First-principles data

Compound, Space group, Case, Method, Remark, Result
IrSi, Pnma, "Cu migration by the vacancy mechanism, on Ir's site, paired with a vacancy of Ir, axes b < a < c, rich limits set by the pure elements or spontaneous vacancies, ignoring other compounds", RPBE on r2SCAN geometries, the same calculation in r2SCAN missed its lab check; an upper bound; diffusion in real samples may be far faster, Ir-rich activation energy for diffusion via equilibrium vacancies 4.42 eV; Si-rich activation energy for diffusion via equilibrium vacancies 3.10 eV
hexagonal NNb, "P-6m2, No. 187", "Li diffusion by exchange with a vacancy, substitutional on the Nb site, paired with a Nb vacancy, chemical potentials limited by the elemental phases or spontaneous vacancy formation, competing compounds neglected", PBEsol on r2SCAN geometries, the same calculation in r2SCAN missed its lab check; diffusion in real samples may be far faster, Nb-rich activation energy for diffusion via equilibrium vacancies 5.40 eV; N-rich activation energy for diffusion via equilibrium vacancies 2.74 eV